DFT results

## hexagonal IrRhCu$_{6}$ in P$\bar{6}$m2
r²SCAN results
a-axis length: 5.183 angstrom
c: 4.194 angstrom
calculated density: 11.51 g/cm^3
mean nearest-neighbour distance: 2.565 angstrom

## rhombohedral BaAl$_{2}$ZrO$_{6}$ in R32
RPBE results
calculated smallest valence-to-conduction band gap at the same k-point: 3.147 eV